First-principles data

Mo1 S6 W2 (space group P3m1, #156), +3% biaxial strain in the (0001) plane / r2SCAN+D3(BJ) / cell volume per atom 18.7 Å³/atom
Co6 Ge3 Mg1 Si3 (space group P-6m2, #187), at 3 GPa / PBE / unit-cell parameter a 4.970 Å / cell parameter along the c axis 7.518 Å / mass density 7.023 g cm⁻³ / average nearest-neighbor distance 2.373 Å / shortest Mg nearest-neighbour distance 2.538 Å / maximum distance from Mg to its first-shell neighbors 2.538 Å
Al4PSbAs2 (space group I-4) / PBE0 / computed smallest valence-to-conduction band gap at the same k-point 2.429 eV
ordered Cd0.5Zn0.5Te (space group Cm, #8), +3% biaxial strain in the (001) plane, other dimensions held / r2SCAN / average electron effective mass 0.09 m0